Simulation summary

Mg4PdAl, (100)-oriented slab, t ≈ 10 Å, outermost Mg atoms replaced with Cd
functional: PBEsol
work function: 4.19 eV

Y4AgZn(110) surface (space group P4/mmm), film thickness 12.5 Å
functional: HISS
work function: 3.02 eV

UBiTe(100) surface (space group P4/nmm), film thickness 6.5 Å
functional: r2SCAN
work function: 4.26 eV

ZrTaSi(100) surface (space group P4/nmm), film thickness 5.7 Å
functional: r2SCAN
work function: 4.01 eV